- Li4P2O7 (space group P-1, triclinic), gap: G0W0, wavelength: 150, thickness: 500: r2SCAN with independent particles and G0W0's gap polarization anisotropy of the absorption onset 0.33 eV, α(150 nm) 0.00 per μm, maximum theoretical power conversion efficiency (PCE) of a solar absorber layer 500 nm thick 0.0 %, high-frequency dielectric constant ε∞ in the independent-particle approximation 2.17, Abbe value 113.9
- Hg3ZnS4 (space group P-43m), gap: own, wavelength: 589, thickness: 500: r2SCAN+rVV10 with independent particles and r2SCAN+rVV10's gap polarization anisotropy of the absorption onset 0.00 eV, α(589 nm) 9.66 per μm, maximum theoretical power conversion efficiency (PCE) of a solar absorber layer 500 nm thick 9.1 %, high-frequency dielectric constant ε∞ in the independent-particle approximation 9.09
- Na3BiO4 (space group P2/c, monoclinic), gap: HSE06, wavelength: 589, thickness: 500: r2SCAN with independent particles and HSE06's gap polarization anisotropy of the absorption onset 0.21 eV, α(589 nm) 0.00 per μm, maximum theoretical power conversion efficiency (PCE) of a solar absorber layer 500 nm thick 6.1 %, high-frequency dielectric constant ε∞ in the independent-particle approximation 3.67
- AgRhS2 (space group P21/m, monoclinic), gap: HSE06, wavelength: 589, thickness: 500: r2SCAN with independent particles and HSE06's gap polarization anisotropy of the absorption onset 0.02 eV, α(589 nm) 9.28 per μm, maximum theoretical power conversion efficiency (PCE) of a solar absorber layer 500 nm thick 19.0 %, high-frequency dielectric constant ε∞ in the independent-particle approximation 10.51
- MgGaF5 (space group C2221, orthorhombic), gap: G0W0, wavelength: 157, thickness: 500: r2SCAN with independent particles and G0W0's gap polarization anisotropy of the absorption onset 0.01 eV, α(157 nm) 0.00 per μm, maximum theoretical power conversion efficiency (PCE) of a solar absorber layer 500 nm thick 0.0 %, high-frequency dielectric constant ε∞ in the independent-particle approximation 1.92, Abbe value 165.7
- BaCoO2 (space group P3121), gap: HSE06, wavelength: 589, thickness: 500: r2SCAN+U with independent particles and HSE06's gap polarization anisotropy of the absorption onset 0.20 eV, α(589 nm) 0.00 per μm, maximum theoretical power conversion efficiency (PCE) of a solar absorber layer 500 nm thick 1.8 %, high-frequency dielectric constant ε∞ in the independent-particle approximation 3.89, Abbe value 20.8
- AgMg2InTe4 (space group I-42m), gap: HSE06, wavelength: 589, thickness: 500: r2SCAN+rVV10 with independent particles and HSE06's gap polarization anisotropy of the absorption onset 0.01 eV, α(589 nm) 1.54 per μm, maximum theoretical power conversion efficiency (PCE) of a solar absorber layer 500 nm thick 20.5 %, high-frequency dielectric constant ε∞ in the independent-particle approximation 6.59
- La3Al5O12 (space group Ia-3d, cubic), gap: HSE06, wavelength: 589, thickness: 500: r2SCAN with independent particles and HSE06's gap polarization anisotropy of the absorption onset 0.00 eV, α(589 nm) 0.00 per μm, maximum theoretical power conversion efficiency (PCE) of a solar absorber layer 500 nm thick 0.0 %, high-frequency dielectric constant ε∞ in the independent-particle approximation 3.38, Abbe value 57.4